germanium carbide (GeC) (P63/mmc); HSE06@PBE; calculated E_g^dir: 1.965 eV
Y2Sc5AlN8 (C222); DFT-r2SCAN; V/N: 12.0 Å3/atom